Crystal	Symmetry	Functional	Formation energy [eV atom⁻¹]
wurtzite-derived magnesium germanium nitride	-	r²SCAN	-0.7
orthorhombic NaRhPb₂	Cmcm	revTPSS	0.0
orthorhombic CaV₂O₅	Pmmn	r²SCAN	-2.9
orthorhombic Y₃Au₄Zn₂	Amm2	r²SCAN	-0.8
orthorhombic PbGa₂Br₄	Cmmm	r2SCAN+rVV10	-0.7
orthorhombic dicyanogen (C₂N₂)	Pbca	r²SCAN	0.7
monoclinic InSbS₄	P2/m	r²SCAN	-0.4
trigonal Bi₄As₂Se₃	P3̄m1	optB86b-vdW	-0.2